Q: What does r2SCAN-D4//ωB97X-D3(BJ) give for the gas-phase protolysis Cu(acac)2 + HI → Cu(acac)I + Hacac (Hacac: acetylacetone (enol), acac: acetylacetonate) (remark: the same calculation in ωB97M-V missed its lab check on transition metals' reaction enthalpies)?
A: The enthalpy change from reactants to products at 298 K is -14.8 kJ mol⁻¹.

Q: What does ωB97M(2)//PBE0-D3(BJ) give for the gas-phase reaction SiMe3(NC4H8) + HF → SiMe3F + pyrrolidine (NC4H8: pyrrolidino) (remark: not checked against measurements)?
A: The reaction enthalpy change, ΔH_rxn (298 K) is -86.7 kJ mol⁻¹.